Computed values

Formula; Space group; Theory; Remark; Result; experimental value
monoclinic CuMg2V2O8; P21/c; Boltzmann equation in r2SCAN+U; -; "coherence fraction κ_C/κ_L at 300 K (r2SCAN+U, BTE) 8.11 %; mode-averaged phonon linewidth normalized by frequency at 300 K in r2SCAN with a Hubbard U correction 1.7 %"; -
hexagonal LiMgIn; P63/mmc; DFT (r2SCAN); -; mean atomic volume 20.3 Å³/atom; -
hexagonal V2IrC; P63/mmc; DFT (r2SCAN); -; "volumetric mass density 11.16 g/cc; formation energy ΔE_cp relative to the most competing phases 10 meV/atom; cohesive energy (E_coh) 6.64 eV per atom; Fermi-level density of states 0.62 per eV per atom"; -
orthorhombic LiMg3Ga3 (130); Cmcm; DFT (r2SCAN); -; surface energy σ 0.70 J m⁻²; -
orthorhombic V6Mo5Fe; Immm; DFT (r2SCAN); -; "maximum on-site magnetic moment 2.17 μ_B; μ_0M 0.03 T; unsigned degree of spin polarisation at E_F 12 %; energy of the lowest non-ferromagnetic order relative to the ferromagnetic state 7 meV per magnetic atom"; -
monoclinic LiTi2S4; C2/m; DFT (r2SCAN); -; enthalpy of formation -1.60 eV per atom; -
Ga4SiSb2Te; I-42m; Boltzmann equation in r2SCAN+rVV10; -; "relative coherence contribution to the lattice thermal conductivity at 300 K (BTE, r2SCAN) 0.53 %; lattice thermal conductivity anisotropy κ_max/κ_min at 300 K (dispersion-corrected r2SCAN) 1.17; vdW-corrected r2SCAN phonon thermal conductivity κ_ph in the direction of poorest heat conduction at 300 K 11.93 W/m-K; mean relative phonon linewidth at 300 K (dispersion-corrected r2SCAN) 0.6 %; BTE-calculated mean phonon thermal conductivity κ_ph at 300 K using the r²SCAN functional 13.27 W/m-K"; -
SrIn2P2; P63/mmc; G0W0@r2SCAN, with spin-orbit coupling where it matters, at 300 K; -; p-type DOS effective mass m_d* at the G₀W₀ level 0.31 m_e; -
orthorhombic ZnGa2GeN4; Pmn21; DFT (r2SCAN); -; r2SCAN electronic dielectric constant 5.46; -
Sc3SbTe3; I4132; Boltzmann equation in r2SCAN; without scattering by electrons; "κ_L,max/κ_L,min at 300 K (r2SCAN, BTE) 1.00; lowest directional κ_L at 300 K (r2SCAN, phonon BTE) 3.83 W/m-K; r2SCAN direction-averaged lattice thermal conductivity κ_L at 300 K 3.83 W/m-K"; -
NdBiO3; R3c; hybrid DFT (HSE06); -; mean atomic volume 17.6 Å³/atom; -
trigonal Mg2In2Se5; P-3m1; strained cells' stresses (r2SCAN+rVV10); -; longitudinal (P-wave) modulus fed into AMSET 61 GPa; -
hexagonal TcIr3 (20-21); P63/mmc; DFT (r2SCAN); -; work function Φ 5.28 eV; -
cotunnite TiO2; -; Boltzmann equation in r2SCAN; -; "relative coherence contribution to the lattice thermal conductivity at 300 K (BTE, r2SCAN) 18.00 %; κ_L,max/κ_L,min at 300 K (r2SCAN, BTE) 1.61; lowest directional κ_L at 300 K (r2SCAN, phonon BTE) 4.15 W/m-K; average phonon linewidth-to-frequency ratio at 300 K from the Boltzmann transport equation with r2SCAN 4.20 %; r2SCAN direction-averaged lattice thermal conductivity κ_L at 300 K 5.71 W/m-K"; TiO2 (rutile, P42/mnm): thermal conductivity = 6.69 W/(m K)
BaRh2Ga3; Cmcm; DFT (r2SCAN); -; enthalpy of formation -0.72 eV per atom; -
rhombohedral Sc4ZnAl3; R-3m; DFT (r2SCAN); -; "λ⟨ω²⟩ (r2SCAN, with any SOC correction) 101 meV²; logarithmic average phonon frequency ω_log in r2SCAN, including any spin-orbit correction 19.3 meV"; -
rhombohedral Hf2NbC; R-3m; DFT (r2SCAN); -; mean atomic volume 16.9 Å³/atom; -
tetragonal MgSnP2; I-42d; DFT (r2SCAN); -; K_0 63 GPa; -
monoclinic Y3ScS6; P21/m; hybrid DFT (HSE06); -; computed smallest direct gap 1.81 eV; -
tetragonal CuAlTe2; I-42d; Boltzmann equation in r2SCAN+rVV10; -; "relative coherence contribution to the lattice thermal conductivity at 300 K (BTE, r2SCAN) 1.00 %; κ_L,max/κ_L,min at 300 K (r2SCAN, BTE) 1.03; lowest directional κ_L at 300 K (r2SCAN, phonon BTE) 10.71 W/m-K; average phonon linewidth-to-frequency ratio at 300 K from the Boltzmann transport equation with r2SCAN 0.95 %; isotropically averaged lattice contribution to the thermal conductivity at 300 K (vdW-corrected r2SCAN) 10.9 W/m-K"; thermal conductivity = 0.0325 W/(cm K) (chalcopyrite)
orthorhombic ordered In0.5Al0.5N; Pna21; hybrid DFT (HSE06); -; computed electronic band gap 2.82 eV; In0.5Al0.5N (alloy, wurtzite, P63mc): optical gap = 2.56 eV (film, sputtered on sapphire, degenerate n-type 10^20-10^21 cm-3, Burstein-Moss shifted)
rhombohedral In3VO6; R-3; LAK; -; computed minimum direct gap minus fundamental gap with the LAK functional 0.26 eV; -
defect chalcopyrite ZnGa2S4; -; TASK; -; computed electronic band gap 3.88 eV; -
Mg4MnS5; I-4; r2SCAN+rVV10; -; "shear modulus μ 20 GPa; Young's modulus of elasticity 54 GPa"; -